Simulation summary

La2Li3Ag (R-3m) | WC | average DOS within approximately ±0.2 eV of the Fermi level 1.148 states/eV per atom
Ge2ZrNbO6 (Pmm2, #25) | LDA | average DOS within approximately ±0.2 eV of the Fermi level 0.218 states/eV per atom
V5C2N3 (R-3m, #166), 8 GPa | LAK | average DOS within approximately ±0.2 eV of the Fermi level 0.581 states/eV per atom
Ga3Au (Amm2, #38) | PBEsol | average DOS within approximately ±0.2 eV of the Fermi level 0.354 states/eV per atom | avg. Fermi velocity vF 10.51 10⁵ m/s
GeMo3C3Sn (P3m1) | rev-vdW-DF2 | average DOS within approximately ±0.2 eV of the Fermi level 0.451 states/eV per atom
Hf2CoNi2Si4 (Imm2) | SCAN | average DOS within approximately ±0.2 eV of the Fermi level 0.606 states/eV per atom
InAgPCl (P-6m2, #187) | revPBE | average DOS within approximately ±0.2 eV of the Fermi level 0.511 states/eV per atom | avg. Fermi velocity vF 5.333 10⁵ m/s
Au (Fm-3m, #225) | LDA+SOC | average DOS within approximately ±0.2 eV of the Fermi level 0.293 states/eV per atom | avg. Fermi velocity vF 13.00 10⁵ m/s
TaSiCSn (Pmm2, #25) | AM05 | average DOS within approximately ±0.2 eV of the Fermi level 0.579 states/eV per atom | avg. Fermi velocity vF 3.482 10⁵ m/s
Ru2CaBaO6 (Amm2, #38) | revTPSS | average DOS within approximately ±0.2 eV of the Fermi level 0.344 states/eV per atom | spin polarisation of the electronic states near the Fermi level -28.94 % | highest spin moment of any atom 1.308 μ_B
HgCoPb2O4 (P4/mmm, #123) | rVV10 | average DOS within approximately ±0.2 eV of the Fermi level 0.565 states/eV per atom | spin polarisation of the electronic states near the Fermi level -50.11 % | highest spin moment of any atom 1.133 μ_B
rocksalt TiC, 6 GPa | revTPSS | average DOS within approximately ±0.2 eV of the Fermi level 0.145 states/eV per atom